First-principles data

## SnGe3Te4 in Cm, (010) surface, 10.6 Å film
DFT-PBEsol results
surface energy γ: 0.4 J/m2

## monoclinic CuAl in #12
DFT-r2SCAN results
cell volume per atom: 13 Å³/atom